We ran HISS+SOC on Ag2 As1 Li1 Se4 (space group No. 82) and found that its mean atomic volume is 25.2 Å³ per atom.